formula & system & theory & remark & interatomic I-La distance in the activated complex (bond made by the reaction) [Å] & interatomic H-F distance in the activated complex (bond made by the reaction) [Å] & H-I separation at the saddle point (bond broken in the reaction) [Å] & lower bound on the imaginary-mode wavenumber of the transition state [cm⁻¹] \\
\hline
(0001) facet of LaF$_{3}$ & ligand transfer F* + HI → I* + HF, which hands I to a top La atom (originally bonded to 9 F), surface unit cell of 1.33 nm² & r²SCAN+rVV10 & other bonds change too; the saddle may be that of another motion & 3.43 & 1.05 & 1.99 & 18 \\